At the vdW-DF-cx level, CuBC4N4 (P-43m) (remark: doubtful: it includes the strain energy of another functional's geometry) shows a formation enthalpy of 0.33 eV/atom.